| Compound | Space group | Method | Remark | Energy of formation [eV per atom] |
|---|---|---|---|---|
| SbNbO4 | Cmc21 | HSE06 | - | -2.17 |
| LiBa₂AuAs₂ | P-6m2, no. 187 | PBEsol | - | -0.98 |
| Li₂Se₂AsPS₂ | Pm, no. 6 | HSE06 | doubtful: it includes the strain energy of another functional's geometry | -0.61 |
| Zn₄Sn₄PNAs₆ | P1, no. 1 | PBEsol | - | -0.09 |
| VW3C2N2 | P3m1 | PBEsol | - | -0.43 |
| Sn₂In₂Te₅ | P-3m1, no. 164 | LAK | doubtful: it includes the strain energy of another functional's geometry | -0.22 |
| Mg₂CdZnSe₄ | I-42m, no. 121 | PBEsol | - | -0.90 |
| In₂Al₅P₆As | R3m, no. 160 | r2SCAN | - | -0.60 |
| Cu5Al7 | Amm2 | MACE-MPA-0 (machine-learned potential) | - | -0.10 |
| FePt₃Co₈ | P2/m, no. 10 | PET-OMat-S (machine-learned potential) | - | -0.07 |
| Ru₂RhNiAl₄ | P4mm, no. 99 | mBEEF | - | -0.96 |
| Cu₂CaGeS₂Se₂ | C2, no. 5 | r2SCAN | - | -0.80 |
| AlMoIrRh | Pmmm, no. 47 | PBEsol | - | -0.27 |
| Zr5TaSi4 | P4/m | LDA | doubtful: it includes the strain energy of another functional's geometry | -0.91 |
| Zn₂CuGaSe₄ | Amm2, no. 38 | vdW-DF-C09 | - | -0.45 |
| Mn₂Al₅Ga | Pbam, no. 55 | PET-OMat-S (machine-learned potential) | not the ground state | -0.15 |